Computed values

Compound	Space group	System	Functional	Remark	Result
ZrSi2(021) slab with one F atom substituted at the Zr site 4.3 Å below its Si-terminated surface	-	axes c < a < b, F relaxes off the site	RPBE on rescaled rev-vdW-DF2 geometries	the same calculation in rev-vdW-DF2 missed its lab check on pure metals	substitution energy ΔE_sub (F source: HF gas minus 0.5 H2, Zr sink: solid Zr) 5.00 eV; impurity segregation energy, E(this site) − E(same site type 4.6 Å deep) 0.23 eV
alpha-Al2O3	R-3c	As on Al's site, charge +2, no free-carrier scattering, 1e20 defects/cm³	PBEsol (partly with r2SCAN force constants) + T-matrix and Boltzmann transport	the same calculation in r2SCAN missed its lab check on dopants that give free carriers; the defect's scattering is probably a little low	κ_lat perpendicular to c at 300 K 30.3 W/m·K; phonon thermal conductivity parallel to the c-axis at T = 300 K 30.6 W/m·K
hydroxyl-covered monoclinic ZrO2(-111) with a bridging OH density of 4.5 × 10¹⁴ cm⁻²	-	C atom (in C4H12NSi; bonded to 2 H, N and C; one of 2 alike) of the adsorbed product of the step O-H* + SiH2(NEt2)2 → O-SiH2(NEt2)* + HNEt2, coverage 0.75 per nm²	HSE06 ΔSCF on r2SCAN+rVV10 geometries	its lab check passed, but had no case like this; the product may have lower forms	C 1s binding energy (referenced to the vacuum level of the adsorbate-free surface, calibrated to one measured line) 290.74 eV
Si	P6_3/mmc	prismatic-plane stacking fault on (11-20), with a shift of 1/2[1-101]	HSE06 on r2SCAN geometries	not checked against measurements	fault energy per unit area 560 mJ/m²
clean Ru(0001) surface	-	reaction SiH3(NiPr2) → SiH2(NiPr2)* + H* (SiH3(NiPr2) = (diisopropylamino)silane) at a full inhibitor layer of aniline (bound by aniline → C6H6N* + ½ H2; 1.9 per nm²), 1.57 nm² cell, gas at 10 Pa	transition-state theory on r2SCAN+rVV10	not checked against measurements; assumes that the H is carried off; with estimated vibrations	log10 of the site-normalised net rate (s⁻¹) at 150 °C, parallel reactions not considered 4.3; log10 of the site-normalised net rate (s⁻¹) at 250 °C, parallel reactions not considered 4.3; log10 of the site-normalised net rate (s⁻¹) at 350 °C, parallel reactions not considered 4.3
Ta3N5	Cmcm	La on Ta's site, on the 8f site with 6 N neighbours at a mean 2.09 Å, with chemical potentials relative to the elements of -2.82 eV for La and -1.68 eV for Ta	r2SCAN with HSE06 band edges	not checked against measurements	formation energy with the Fermi level at midgap 3.93 eV
substitutional N on the O site in amorphous Ga-Zn-O (Ga:Zn = 1:2)	-	at an O site originally bonded to Zn at 1.95 Å, Zn at 1.97 Å, Zn at 2.00 Å, Zn at 2.02 Å	DD-PBE0	a learned potential made the glass; not checked against measurements, and a related check on crystals missed; a single hole may be bound too weakly; one site in one model	effective U of the defect 0.71 eV
amorphous InGaZnO4 of low density (4.75 g/cm³)	-	Zn atom (neighbours O at 1.96, 1.97, 2.02 and 2.11 Å; nearest metal Zn at 2.99 Å; 4.05 Å from the defect) at an O vacancy (charge +1; the missing O was bonded to 1 In, 1 Ga and 1 Zn; nearest metals In at 1.8 Å, Zn at 2.0 Å, Ga at 2.8 Å, In at 3.6 Å and Zn at 4.0 Å)	HSE06 on r2SCAN geometries	not checked against measurements; a learned potential made the glass; the isotropic part lacks core polarization; this form is never the stable one in HSE06	isotropic HFCC of ⁶⁷Zn -4.7 MHz; smallest-magnitude principal value of the ⁶⁷Zn hyperfine tensor -4.5 MHz; principal value of A(⁶⁷Zn) with the second-largest magnitude -4.7 MHz; principal value of A(⁶⁷Zn) with the largest magnitude -4.9 MHz
gas-phase reaction VI → V + I	-	-	a collision-limit estimate on ωB97M-V//PBE0-D3(BJ)	not checked against measurements; a ground state's spin is unsure	log₁₀ of the upper-bound high-pressure-limit rate coefficient in s⁻¹ at 200 °C -16.3; log₁₀ of the upper-bound high-pressure-limit rate coefficient in s⁻¹ at 300 °C -11.0; log₁₀ of the upper-bound high-pressure-limit rate coefficient in s⁻¹ at 400 °C -7.2
the gas-phase dissociative ionization e⁻ + In(NEtMe)2 → In(NEtMe) + NEtMe⁺ (rearranged) + 2 e⁻	-	-	ωB97M-V//ωB97X-D3(BJ)	not checked against measurements	thermodynamic threshold (T = 0 K) 5.81 eV
Ir(111)-mediated dissociation IrO(Me-amd)_ad → Ir(Me-amd)_ad + O_ad	-	Me-amd: N,N'-dimethylacetamidinate	rev-vdW-DF2	this method puts whole depositions too far uphill	ΔE_rxn (species adsorbed separately) 0.30 eV
clean NiAl(110)	-	Br atom (bonded to Al and 2 Ni of the surface) of reacted HBr (split into Br (on Al and Ni) and H (on Ni)), coverage 1.08 per nm²	r2SCAN on r2SCAN+rVV10 geometries	other products may be lower	Bader effective charge of bromine in the ground state -0.61 e; q_Bader(Br) with the core hole (hole charge included) -0.09 e; core-hole-induced increase in the adsorbate's Bader electron count (overestimates CT) 0.49
Au3Y	Pmmn	r2SCAN structure, axes a < c < b	LAK + Boltzmann transport with a constant mean free path	not checked against measurements	transverse ordinary magnetoresistance Δρ/ρ_0 (three-axis mean, B × mean free path = 100 T·nm) 2.4 %; transverse ordinary magnetoresistance Δρ/ρ_0 (three-axis mean, B × mean free path = 1000 T·nm) 65 %; three-axis-averaged longitudinal orbital magnetoresistance at Bλ = 100 T·nm 0.89 %; three-axis-averaged longitudinal orbital magnetoresistance at Bλ = 1000 T·nm 14 %
substrate-free Hf0.5Zr0.5O2 film 8 cation layers thick, cut parallel to the (-101) plane of the monoclinic P21/c crystal	-	Hf and Zr in alternate planes, at +1.5% biaxial strain, bare	one-shot HSE06 on r2SCAN+rVV10 orbitals and geometries	this method missed its lab check; the k-mesh can miss a band edge	average bulk-referenced IP of the two surfaces 7.34 eV
bare Mo(110)	-	Mo(C6H6)2 adsorbed on a full inhibitor layer of (dimethylamino)trimethylsilane (bound by SiMe3(NMe2) → SiC5H14N* + ½ H2; 2.0 per nm²), less one molecule per cell,, 1.54 nm² cell, gas at 10 Pa	transition-state theory on optB88-vdW//r2SCAN+rVV10	not checked against measurements; a structure isn't fully relaxed; with estimated vibrations	log10 of the equilibrium site occupancy (fraction of sites) by the intact molecule at 250 °C, neglecting reactions 0.0
zinc-blende GaAs	F-43m	vacancy of Ga, in its lowest form at each charge	HSE06	it may have changed its form	formation energy shift for q = -2 at E_F = E_V under -2% in-plane biaxial strain on (001), energetically preferred orientation -397 meV
SiBr4_ads → SiBr3_ads + Br_ads on silicon-terminated tetragonal MoSi2(112)	-	-	harmonic transition-state theory on RPBE//rev-vdW-DF2	the reactant is unbound in this method, so this means little	decadic logarithm of the forward rate coefficient in s⁻¹ at 200 °C 8.0; decadic logarithm of the forward rate coefficient in s⁻¹ at 300 °C 9.0; decadic logarithm of the forward rate coefficient in s⁻¹ at 400 °C 9.6
rutile-structured TiO2	-	(100) film strained 25% of the way to the lattice of IrO2, space group P42/mnm, the ideal rutile cell's axes, single domain at 0 K and fixed strain	LDA	the same calculation in r2SCAN+rVV10 missed its lab check; functionals disagree on whether it's polar; undoped rutile TiO2 comes out much too soft	orientationally averaged static dielectric constant 670; through-thickness static relative permittivity 290; static relative permittivity along the a axis 290; static relative permittivity along the b axis 292; total (ionic + electronic) dielectric constant in the c direction 1420
[WO3(OH)]⁻ + H2O2 = [WO2(O2)(OH)]⁻ + H2O (aqueous)	-	ligand, in any protonation state: peroxide	r2SCAN-D4/SMD//B3LYP-D4 with no outer waters	not checked against measurements, and ωB97M-V/SMD's mean absolute error on binding constants is 8.1 log units	logarithmic equilibrium constant log K at 25 °C 6.0
the first intermediate in the aqueous cleavage of the Ge-O bond of Ge(OH)3-OSiH3 (a cluster model of SiGe's oxide) by water	-	3 further explicit waters, in pure water, associative path; at this point: adduct	ωB97M-V/SMD//B3LYP-D4	-	Ge-O Wiberg bond order (bond to the leaving group) 0.63; IAO charge on the central Ge atom 1.74 e; leaving O atom charge (IAO) -1.00 e
Σ7 (321)[-111] symmetric tilt grain boundary in fcc Au	-	pulled along its normal at 0 K with the lateral lattice held, 44-site bicrystal 5.1 Å across at its narrowest with boundaries 12 Å apart, 450 eV cutoff, strain counted from the clean bicrystal's length, tension positive	r2SCAN	-	normal stress σ_n (ε = 0%) -0.2 GPa; normal stress σ_n (ε = 3%) 4.1 GPa; normal stress σ_n (ε = 6%) 7.2 GPa; normal stress σ_n (ε = 9%) 9.2 GPa; normal stress σ_n (ε = 12%) 9.9 GPa; normal stress σ_n (ε = 15%) 10.3 GPa
MFM capacitor at 0 V (ferroelectric: tetragonal P4mm PbTiO3 (001), both electrodes: Pt (001))	-	21 cation planes thick, ending in PbO, fcc Pt strained to fit the film, abrupt single-domain model	LDA on r2SCAN+rVV10 geometries	not checked against measurements	internal electric field along the film normal (positive along the polarization) -0.8 MV/cm
non-crystalline silicon oxycarbide containing 9 atom % C but no H (simulation cell Si42C10O64)	-	one H2 molecule, at one cell's bottleneck, in a ring of 12 Si, 1 C and 11 O atoms, centred 2.84 Å from the nearest atom of the undisturbed glass, closest contact H to O 2.49 Å, at the transition state	r2SCAN+rVV10	the glass is a bond-switching model	harmonic vibrational frequency of the guest's highest mode with the glass atoms frozen 4390 cm-1; 2nd highest harmonic vibrational wavenumber of the guest in the rigid glass 310 cm-1; 3rd highest harmonic eigenfrequency of the guest with the glass immobilised 280 cm-1; 4th highest harmonic frequency of the guest (host atoms fixed) 200 cm-1; 5th highest harmonic frequency of the guest (host atoms fixed) 150 cm-1
Σ3 (33-1)/(1 1 13)[1-10] asymmetric tilt grain boundary in fcc Al	-	-	RPBE	not checked against measurements; a lower structure may exist; the cut leaves faces that lie above the crystal's plain ones	interfacial work of separation 1.53 J m-2
protolytic elimination of H2 from SiHCl3 + CH3CH(CH3)OH to form SiCl3OCH(CH3)2 in the gas phase	-	-	ωB97M-V//ωB97X-D3(BJ)	-	enthalpy change of the reaction at 298 K -110.1 kJ mol⁻¹; Gibbs free energy of reaction at 100 °C and 1 bar -88.3 kJ mol⁻¹; Gibbs free energy of reaction at 200 °C and 1 bar -81.9 kJ mol⁻¹; Gibbs free energy of reaction at 300 °C and 1 bar -75.7 kJ mol⁻¹; Gibbs free energy of reaction at 400 °C and 1 bar -69.6 kJ mol⁻¹
α-Si3N4	-	Si-site Ti (Ti_Si), on the 6c site with 4 N neighbours at a mean 1.74 Å	DD-RSH-CAM	this charge state isn't settled	shortest Ti–N separation, defect charge -2 2.00 angstrom; off-center displacement of Ti (charge state -2) 0.26 angstrom
dissociative attachment (e + FeH → Fe + H⁻, gas phase)	-	-	ωB97M-V//ωB97X-D3(BJ)	not checked against measurements	thermodynamic threshold (T = 0 K) 1.30 eV
amorphous SiO2 with 4.1 OH per nm²	-	reaction [C2H3O2]* + RuCp2 → C5H5* + [C2H3O2]Ru(C5H5) (RuCp2 = bis(cyclopentadienyl)ruthenium) at a full inhibitor layer of acetic acid (bound by AcOH + OH* → C2H3O2* + H2O; 3.4 per nm²), 1.45 nm² cell	r2SCAN+rVV10	not checked against measurements; one patch of a glass that a learned potential made; the separated products may be too high; the slab has a lower form	overall reaction energy, separated reactants to separated products 2.72 eV
non-crystalline In-Ga oxide of metal composition In:Ga = 1:1	-	O atom (bonded to 3 In; to 3 In and 1 Ga without the defect; 2.32 Å from the defect) at an O vacancy holding one H (charge +1; as H on metal; the missing O was bonded to 2 In and 2 Ga; nearest metals In at 2.2 Å, Ga at 2.4 Å, Ga at 2.4 Å, In at 2.8 Å and Ga at 3.4 Å)	r2SCAN	such values missed their lab check; a learned potential made the glass; the sign means little, as η is near 1	¹⁷O NMR quadrupolar coupling parameter C_Q -4.70 MHz; EFG asymmetry parameter η 0.98
clean Si(001) 2×1	-	reaction NH3(g) → NH2* + H* (dissociative adsorption) at the two atoms of one dimer (bare Ge and bare Ge), 2.36 nm² cell	transition-state theory on r2SCAN+rVV10	this method missed its lab check on barriers; the adsorbed state is at another site	log10 k_ads→TS (k in s⁻¹) at 400 °C 1.3; log10 k_ads→TS (k in s⁻¹) at 600 °C 4.0; log10 k_ads→TS (k in s⁻¹) at 800 °C 5.6; log10 k_ads→TS (k in s⁻¹) at 1000 °C 6.8
m-HfO2	-	Hf-site Y (Y_Hf), charge -1, no free-carrier scattering, 1e20 defects/cm³, 300 K, relaxation-time approximation	r2SCAN + T-matrix and Boltzmann transport	this method missed its lab check on dopants that give free carriers; the defect's scattering is probably a little low; the host's anharmonic force constants fit less well than usual	phonon frequency f_50 at 50% of the accumulated κ_ph 2.2 THz; MFP at the 50% point of the phonon thermal conductivity accumulation function 42 nm
gas-phase dissociation (CH2SiCl2)2 → C2H3Cl4Si2 (SMILES Cl[Si]1(Cl)[CH][Si](Cl)(Cl)C1) + H	-	parent molecule: 1,1,3,3-tetrachloro-1,3-disilacyclobutane	CCSD(T)//ωB97X-D3(BJ)	not checked against measurements	dissociation energy at 0 K 4.23 eV